Calculated properties

Calculations on the Ge–Ga complex (Ge_Al–Ga_Al) in wurtzite aluminum nitride (charge 0, spin 1/2, about Cs symmetry, nucleus: Al with 4 N at 1.86 to 1.89 Å, 3.19 Å from the atom with the most spin) with DD-PBE0 on HSE06 geometries (remark: this charge is never the stable one) yield an e²qQ/h of ²⁷Al of 1.82 MHz and a net unpaired spin inside the atomic Voronoi polyhedron of 0.015 electrons.
Calculations on Rh on Al's site in α-Al2O3 (space group R-3c) (charge -1, spin 1/2, about C1 symmetry, nucleus: Al with 6 O at 1.82 to 2.03 Å, 2.76 Å from the atom with the most spin) with PBEsol on HSE06 geometries yield an e²qQ/h of ²⁷Al of -1.83 MHz and a net unpaired spin inside the atomic Voronoi polyhedron of -0.001 electrons.